compound & symmetry & method & result \\
\hline
tetragonal La-Pt-Bi compound LaPtBi$_{2}$ & P4/nmm, No. 129 & r²SCAN+rVV10 & Bi 6s-band center vs. E$_{F}$ (occupied states) -11.07 eV; occupation n_6p per Bi atom 3.2; Bi 6p-band center vs. E$_{F}$ (occupied states) -2.79 eV \\
tetragonal Hf-Au compound Hf$_{3}$Au$_{4}$ & I4/mmm, No. 139 & r2SCAN & ΔE$_{f}$ -0.60 eV per atom \\
PdPtCuGa & F-43m & r2SCAN & Pd–Cu nearest-neighbor distance 2.62 Å; Pd–Ga nearest-neighbor distance 2.62 Å; Pt–Cu nearest-neighbor distance 2.62 Å \\
tetragonal indium titanium molybdenum oxide InTiMoO$_{6}$ & P4$_{2}$nm, No. 102 & HSE06 & computed band gap 2.09 eV \\
monoclinic rubidium yttrium neptunium telluride Rb$_{2}$YNpTe$_{4}$ & P2/m, No. 10 & r²SCAN+rVV10 & net magnetic moment μ 0.00 μ_B/atom \\
L-Mg$_{2}$NF & - & r²SCAN with spin–orbit coupling & valence-band spin splitting 0.00 meV; VB spin-splitting coefficient α 0.00 eV Å; conduction-electron spin splitting 0.00 meV; coefficient α of the linear-in-k spin splitting in the conduction band 0.00 eV Å \\
rhombohedral potassium europium sulfide KEuS$_{2}$ & R$\bar{3}$m, No. 166 & r²SCAN+rVV10 & CIELAB lightness L* 41; CIELAB a* 3; b* value -8; colour coordinate C* (CIELAB) 9 \\
KBi3O4Cl2 & Cmcm & r2SCAN & Bi–O nearest-neighbor distance 2.21 Å; K–O nearest-neighbor distance 2.70 Å; K–Cl nearest-neighbor distance 3.16 Å \\